Simulation summary

Compound, Symmetry, Theory, Calculated electronic band gap [eV]
La3Ni2Ga, P21/c, DFT (r2SCAN), 0.00